Computed values

With r²SCAN, we obtain for an O atom (bonded to 1 In and 2 Ga; 3.34 Å from the defect) at interstitial H (charge -1; as a hydroxyl; nearest metals Zn at 2.3 Å, Zn at 2.4 Å, Ga at 2.7 Å, Zn at 2.9 Å and Ga at 3.0 Å) in amorphous oxide with a metal composition of In:Ga:Zn = 2:1:3 (remark: not checked against measurements; a learned potential made the glass; it may ionize in a larger cell; metals trap two of the electrons, and in HSE06 such forms are almost never as stable as charge +1; without the cell's charged background, about 0.2 eV higher per unit of positive charge; with the core hole its sign may differ) an O 1s BE shift (initial state only) vs. mean O BE of the defect-free film of -0.08 eV and an initial-state ΔBE(O 1s) vs. the same atom without the defect of -0.14 eV. With r²SCAN, we obtain for an O vacancy (charge +2) in amorphous In-Zn mixed oxide with a molar In-to-Zn ratio of 5:1 (remark: not checked against measurements; a learned potential made the glass; without the cell's charged background, about 0.2 eV higher per unit of positive charge; with the core hole its sign may differ; some sites aren't minima in HSE06; some sites include a lasting rearrangement of the glass) a site-averaged initial-state chemical shift of the O 1s binding energy (mean for neighbouring O atoms up to 4 Å from the defect, relative to their own defect-free values, 34 defect sites) of 0.17 eV, a ΔBE(O 1s) (initial state, with defect minus without for the same atoms, mean over O at r ≤ 4 Å from the defect, min over 34 sites) of -0.13 eV and an initial-state O 1s core-level shift (CLS) in binding energy, averaged over O within a 4 Å radius of the defect versus the same atoms in the pristine host, highest among 34 defect sites of 0.34 eV. With r²SCAN, we obtain for an O atom (bonded to 3 Ga; 2.87 Å from the defect) at an O vacancy holding one H (charge +1; as H on metal; the missing O was bonded to 3 Ga; nearest metals Ga at 1.6 Å, Ga at 2.0 Å, Ga at 3.0 Å, Ga at 3.1 Å and Zn at 3.3 Å) in amorphous Ga-Zn mixed oxide with a molar Ga-to-Zn ratio of 5:1 (remark: not checked against measurements; a learned potential made the glass; includes a lasting rearrangement of the glass; without the cell's charged background, about 0.2 eV higher per unit of positive charge; with the core hole its sign may differ) an O 1s BE shift (initial state only) vs. mean O BE of the defect-free film of -0.20 eV and an initial-state ΔBE(O 1s) vs. the same atom without the defect of -0.22 eV. Calculations on an O atom (bonded to 1 Ga and 3 Zn; 3.71 Å from the defect) at an O vacancy (charge +2; the missing O was bonded to 2 Ga and 1 Zn; nearest metals Ga at 1.9 Å, Zn at 2.0 Å, Ga at 2.7 Å, Ga at 3.3 Å and Zn at 3.4 Å) in amorphous Ga-Zn mixed oxide with a molar Ga-to-Zn ratio of 1:1 with r²SCAN (remark: not checked against measurements; a learned potential made the glass; without the cell's charged background, about 0.2 eV higher per unit of positive charge; with the core hole its sign may differ) yield an O 1s BE shift (initial state only) vs. mean O BE of the defect-free film of 0.21 eV and an initial-state ΔBE(O 1s) vs. the same atom without the defect of -0.04 eV. With r²SCAN, we obtain for an O atom (bonded to 1 In and 2 Ga; to 2 In and 2 Ga without the defect; 2.59 Å from the defect) at interstitial H (charge -1; as a hydroxyl; nearest metals Ga at 2.3 Å, Ga at 2.5 Å, In at 2.6 Å, In at 3.1 Å and In at 3.2 Å) in amorphous oxide with a metal composition of In:Ga:Zn = 3:2:1 (remark: not checked against measurements; a learned potential made the glass; metals trap two of the electrons, and in HSE06 such forms are almost never as stable as charge +1; includes a lasting rearrangement of the glass; without the cell's charged background, about 0.2 eV higher per unit of positive charge; with the core hole its sign may differ) an O 1s BE shift (initial state only) vs. mean O BE of the defect-free film of -0.86 eV and an initial-state ΔBE(O 1s) vs. the same atom without the defect of -1.39 eV. With r²SCAN, we obtain for an O atom (bonded to 1 In, 1 Ga and 1 Zn; 1.65 Å from the defect) at interstitial H (charge +1; as a hydroxyl; nearest metals Zn at 2.2 Å, In at 2.4 Å, In at 2.6 Å, Ga at 2.6 Å and In at 2.9 Å) in amorphous oxide with a metal composition of In:Ga:Zn = 3:1:1 (remark: not checked against measurements; a learned potential made the glass; without the cell's charged background, about 0.2 eV higher per unit of positive charge; with the core hole its sign may differ) an O 1s BE shift (initial state only) vs. mean O BE of the defect-free film of 0.36 eV and an initial-state ΔBE(O 1s) vs. the same atom without the defect of 0.45 eV. With r²SCAN, we obtain for an O atom (bonded to 3 Ga; 2.73 Å from the defect) at an O vacancy (charge 0; the missing O was bonded to 3 Ga; nearest metals Ga at 1.4 Å, Ga at 1.7 Å, Ga at 2.0 Å, Ga at 3.3 Å and Ga at 3.7 Å) in amorphous oxide with a metal composition of In:Ga:Zn = 1:4:1 (remark: not checked against measurements; a learned potential made the glass; includes a lasting rearrangement of the glass; with the core hole its sign may differ) an O 1s BE shift (initial state only) vs. mean O BE of the defect-free film of 0.49 eV and an initial-state ΔBE(O 1s) vs. the same atom without the defect of 0.89 eV. Calculations on an O atom (bonded to 1 In and 3 Ga; 3.69 Å from the defect) at an O vacancy (charge +2; the missing O was bonded to 1 In and 2 Ga; nearest metals Ga at 2.1 Å, In at 2.2 Å, Ga at 2.6 Å, Ga at 2.8 Å and In at 3.6 Å) in amorphous In-Ga oxide (In:Ga = 2:1) with r²SCAN (remark: not checked against measurements; a learned potential made the glass; includes a lasting rearrangement of the glass; without the cell's charged background, about 0.2 eV higher per unit of positive charge; with the core hole its sign may differ) yield an O 1s BE shift (initial state only) vs. mean O BE of the defect-free film of -0.38 eV and an initial-state ΔBE(O 1s) vs. the same atom without the defect of -0.38 eV. With r²SCAN, we obtain for an O atom (bonded to 1 Ga and 3 Zn; 3.10 Å from the defect) at interstitial H (charge -1; as H on metal; nearest metals Zn at 1.7 Å, Zn at 1.7 Å, Ga at 2.9 Å, Zn at 3.2 Å and Zn at 3.2 Å) in amorphous Ga-Zn mixed oxide with a molar Ga-to-Zn ratio of 1:5 (remark: not checked against measurements; a learned potential made the glass; usually not the lowest form at this charge; without the cell's charged background, about 0.2 eV higher per unit of positive charge; with the core hole its sign may differ) an O 1s BE shift (initial state only) vs. mean O BE of the defect-free film of 0.68 eV and an initial-state ΔBE(O 1s) vs. the same atom without the defect of -0.04 eV. With r²SCAN, we obtain for an O atom (neighbours Ga at 1.84 Å (which has 4 O), In at 2.16 Å (6 O), In at 2.18 Å (6 O), In at 2.52 Å (6 O)) in amorphous In-Ga mixed oxide with a molar In-to-Ga ratio of 3:1 (defect-free quenched configuration #5) (remark: not checked against measurements; a learned potential made the glass) an O 1s BE shift (initial state only) vs. mean O BE of the defect-free film of 0.47 eV. With r²SCAN, we obtain for an O atom (bonded to 2 In and 2 Zn; 2.81 Å from the defect) at an O vacancy holding one H (charge +1; as H on metal; the missing O was bonded to 2 In and 2 Zn; nearest metals Zn at 2.0 Å, In at 2.1 Å, Zn at 2.1 Å, In at 2.5 Å and Zn at 2.9 Å) in amorphous In-Zn mixed oxide with a molar In-to-Zn ratio of 1:2 (remark: not checked against measurements; a learned potential made the glass; without the cell's charged background, about 0.2 eV higher per unit of positive charge; with the core hole its sign may differ) an O 1s BE shift (initial state only) vs. mean O BE of the defect-free film of 0.12 eV and an initial-state ΔBE(O 1s) vs. the same atom without the defect of 0.26 eV. Calculations on an O atom (bonded to 2 In and 1 Zn; to 3 In and 1 Zn without the defect; 2.39 Å from the defect) at an O vacancy holding one H (charge +1; as H on metal; the missing O was bonded to 3 In and 1 Zn; nearest metals In at 2.3 Å, In at 2.4 Å, In at 2.4 Å, Zn at 2.7 Å and In at 2.9 Å) in amorphous In-Zn mixed oxide with a molar In-to-Zn ratio of 2:1 with r²SCAN (remark: not checked against measurements; a learned potential made the glass; the structure isn't a minimum in HSE06; includes a lasting rearrangement of the glass; without the cell's charged background, about 0.2 eV higher per unit of positive charge; with the core hole its sign may differ) yield an O 1s BE shift (initial state only) vs. mean O BE of the defect-free film of -0.33 eV and an initial-state ΔBE(O 1s) vs. the same atom without the defect of -0.51 eV.